{"formula": "GaAlSb2", "sg": "P-4m2", "case": "interstitial Ni, an ordered alloy", "xc": "r²SCAN+rVV10 with HSE06 band edges", "remark": "a lower state may be missing; spin-orbit coupling matters here, and is left out; less sure for a partly filled d or f shell", "(1+/0) level relative to the valence band maximum [eV]": 0.15, "(1+/0) level's depth below the conduction band minimum [eV]": 0.95}